Simulation summary

Within HSE06, Cs4HI2Br in No. 10 is found to have a calculated Eg (direct) of 4.30 eV, a calculated band gap with SOC of 4.17 eV and a calculated SOC-corrected minimum direct gap of 4.29 eV.
Within r²SCAN+U, K2ZnMnCl6 in No. 148 is found to have an E_above_hull of 37 meV/atom and a density ρ of 2.82 g/cc.